First-principles data

r2SCAN+rVV10 predicts that the (100) face of orthorhombic K2Cu2ZrTe4 (Fmm2, orthorhombic) has a surface energy of 0.2 J/m².

r2SCAN+U+rVV10 gives the (101) surface of EuGdCuO4 (I4mm) a surface energy of 1.4 J/m².

r²SCAN predicts that the (0001) face of trigonal Ba8Pt8WTe7O48 (P312, trigonal) (remark: may be polar) has a surface energy of 1.7 J/m².

r²SCAN predicts that the (10-1) face of monoclinic CaBiTaO5 (P21/c, monoclinic) has a surface energy of 0.8 J/m².

r²SCAN predicts that the (001) face of orthorhombic Na2Pd3O4 (Immm, orthorhombic) has a surface energy of 0.5 J/m².

r²SCAN gives the (310) surface of Ga3AlP4 (P-43m) a surface energy of 1.2 J/m².

r2SCAN+rVV10 predicts that the (102) surface of Tl3PbBi (C2/m) has a surface energy of 0.4 J/m².

r²SCAN predicts that the (114) surface of Zr5Hg2In (I4/mmm) has a surface energy of 1.5 J/m².

r2SCAN+rVV10 predicts that the (103) face of tetragonal AgCu2AsSe4 (I-42m, tetragonal) has a surface energy of 0.5 J/m².

r²SCAN predicts that the (101) surface of KNaNdTaO5 (P4/nmm) has a surface energy of 0.7 J/m².

r²SCAN gives the (211) face of tetragonal Ag8Mg16InGa7Te32 (I-42m, tetragonal) a surface energy of 0.4 J/m².

r²SCAN gives the (210) surface of NdMn4Si2 (P42/mnm) a surface energy of 1.6 J/m².

r²SCAN gives the (310) face of cubic Ti3Al2O (P4132, cubic) a surface energy of 2.0 J/m².

r²SCAN gives the (012) face of orthorhombic Ag2Se (Pnma, orthorhombic) (remark: perhaps lowered by a distortion) a surface energy of 0.4 J/m².

PBEsol gives the (001) surface of Ir2AsO6 (C2/m) a surface energy of 0.4 J/m².

r²SCAN gives the (010) surface of Cd2Si2Sb3P (C2) a surface energy of 0.6 J/m².

r²SCAN predicts that the (101) surface of In2HfO5 (Pnma) has a surface energy of 1.0 J/m².

r²SCAN predicts that the (01-12) face of rhombohedral Sr7MgAl12O24Se2 (R3m, rhombohedral) (remark: may be polar) has a surface energy of 1.3 J/m².

r²SCAN gives the (0001) surface of Ho5Si3C (P63/mcm) a surface energy of 1.2 J/m².

r²SCAN predicts that the (100) face of orthorhombic Ca2HfO4 (Pbca, orthorhombic) has a surface energy of 1.1 J/m².

r²SCAN gives the (520) face of cubic Ta3Al2N (P4132, cubic) a surface energy of 2.6 J/m².

r²SCAN gives the (10-11) face of rhombohedral LiNbTeO6 (R3, rhombohedral) (remark: may be polar) a surface energy of 1.4 J/m².

r²SCAN gives the (113) face of orthorhombic Pt2PdSi (Cmcm, orthorhombic) a surface energy of 1.6 J/m².

r²SCAN gives the (105) surface of SrMn2As2 (I4/mmm) a surface energy of 0.7 J/m².

r²SCAN gives the (001) face of orthorhombic La8MnIr24Ga15 (Cmm2, orthorhombic) a surface energy of 1.8 J/m².

r2SCAN+rVV10 gives the (110) face of tetragonal ZnInAlTe4 (I-4, tetragonal) (remark: may be polar) a surface energy of 0.6 J/m².

r²SCAN predicts that the (110) surface of Rb3Ta(O2)4 (I-42m) (remark: may be polar) has a surface energy of 0.5 J/m².

r²SCAN predicts that the (021) surface of HfNbC (Pmn21) has a surface energy of 2.4 J/m².

r2SCAN+rVV10 gives the (113) face of orthorhombic CsI5 (Cmcm, orthorhombic) (remark: perhaps lowered by a distortion) a surface energy of 0.2 J/m².

r²SCAN predicts that the (110) face of orthorhombic W2OsB2 (Pnnm, orthorhombic) has a surface energy of 3.0 J/m².

r²SCAN predicts that the (100) surface of Li2CaSiO4 (I-42m) has a surface energy of 1.2 J/m².

r2SCAN+rVV10 predicts that the (311) surface of Sc2OsAu (Fm-3m) has a surface energy of 2.1 J/m².